r²SCAN gives a (100) slab of orthorhombic Cd2MgTe3 (Imm2, orthorhombic) a specific surface energy of 0.31 J/m2. GGA-PBEsol predicts that orthorhombic N2SiTi4 (Cmcm, orthorhombic) has a ρλ figure of merit of 15.7 10⁻¹⁶ Ω m², a ρλ along the best axis of 9.3 10⁻¹⁶ Ω m², a (ρλ)_max (worst axis) of 38.0 10⁻¹⁶ Ω m² and a current spin polarization (I_maj − I_min)/(I_maj + I_min) of 0.00 %. r²SCAN gives monoclinic AgInO8Se2 (C2/m, monoclinic) a modulus of rigidity of 20 GPa and an E of 52 GPa. r²SCAN, intrinsic part, bands filled at 300 K gives tetragonal AlCo2Pa2 (P4/mbm, tetragonal) a collinear spin Hall conductivity from r2SCAN with spins parallel to the spin current of 65 ħ/e S/cm and a r2SCAN SHC of 398 ħ/e S/cm. r²SCAN predicts that rhombohedral CaO6Pb2Ru (R-3, rhombohedral) has a bulk modulus B_0 of 105 GPa. r²SCAN with the gap of HSE06, with independent particles predicts that perovskite GdO3Ti has a film extinction coefficient at 193 nm of 0.28 and a film refractive index at 193 nm of 2.68. HSE predicts that DyTiO3Cl (C2/m) has an optical permittivity ε_opt of 4.00, a minimum optical phonon frequency at q = 0 of 86 cm-1 and a highest zone-centre phonon wavenumber with the longitudinal-optical (LO) correction of 829 cm-1. r²SCAN+U+rVV10 gives Ti3GeO8 (Cmmm) a modulus of rigidity of 126 GPa and an E of 321 GPa. AMSET without the carriers' screening of phonons (r²SCAN's bands fitted to HSE06's, with spin-orbit coupling) predicts that rhombohedral Cd4Te5Zn (R3m, rhombohedral) has an AMSET-calculated electron mobility μ_e at 600 K of 217 cm²/(V s), an n-type Seebeck coefficient S (10¹⁹ cm⁻³, 600 K, AMSET) of -134 μV K⁻¹, a μ_e (AMSET, 600 K, second-best axis) of 238 cm²/(V s), an inverse electron lifetime due to polar phonons in the impurity-free crystal at 600 K of 58.1 per ps, a polar optical phonon (POP) fraction of intrinsic electron scattering at 600 K of 95 % and an electrical conductivity σ calculated with AMSET for 10¹⁹ cm⁻³ electron doping at 600 K of 230 S/cm. r²SCAN+rVV10 predicts that monoclinic BaS2Sn (P2_1/c, monoclinic) has an E_form of -1.53 eV per atom. r²SCAN predicts that a (010) slab of alpha-bismuth oxide has a specific surface energy of 0.29 J/m2. r²SCAN predicts that monoclinic AlSi3W2 (C2, monoclinic) has a magnetic moment per atom of 0.00 μB/atom. r²SCAN+rVV10 predicts that triclinic Al6Cl24NaSb7Te8 (P1, triclinic) has a magnetic moment per atom of 0.00 μB/atom. r²SCAN+rVV10 gives the (001) surface of Hf2NbTe2 (I4/mmm) a work function Φ of 4.00 eV. r²SCAN predicts that tetragonal Al3Cu12Si (P4/mmm, tetragonal) has a D_calc of 7.61 g/cm³, an energy above the lowest-energy combination of other phases of 14 meV per atom and a N(E_F) of 0.27 per eV per atom. r²SCAN predicts that Li2Pt3Ge (R-3m) has a modulus of rigidity of 58 GPa and an E of 153 GPa. rev-vdW-DF2 predicts that Ba2CuS2Br2 (I4/mmm) has a calculated bandgap energy of 0.00 eV. r²SCAN predicts that monoclinic Mg3S2Se (Cc, monoclinic) has a D_calc of 2.52 g/cm³, an energy above the lowest-energy combination of other phases of 25 meV per atom and a cohesive energy per atom of 3.84 eV per atom. r²SCAN+rVV10 gives the (100) surface of P4O7S (P-1) a specific surface energy of 0.13 J/m2. r²SCAN+rVV10 gives monoclinic CdK2O4Sn (C2, monoclinic) a bulk modulus B_0 of 43 GPa. r²SCAN predicts that orthorhombic LiN2V (Pna2_1, orthorhombic) has a bulk modulus B_0 of 87 GPa. HSE predicts that podlesnoite (BaC2Ca2F2O6) (remark: without LO-TO splitting) has a top zone-centre optical mode of 1626 cm-1. Boltzmann equation in r²SCAN predicts that cubic Fe2SiTi (Fm-3m, cubic) has a Wigner coherence term as a fraction of the total lattice thermal conductivity at 300 K (r2SCAN, Boltzmann transport) of 0.00 %, a max/min LTC anisotropy at 300 K (DFT-r2SCAN + BTE) of 1.00, a lowest directional κ_L at 300 K (r2SCAN, phonon BTE) of 78.45 W/(m K), an average relative linewidth ⟨Γ/ω⟩ at 300 K from the r2SCAN phonon Boltzmann equation of 0.10 % and an orientationally averaged κ_lat at 300 K from r2SCAN of 78.45 W/(m K). r²SCAN gives rhombohedral Al6Ge5 (R-3c, rhombohedral) a modulus of rigidity of 50 GPa and an E of 123 GPa.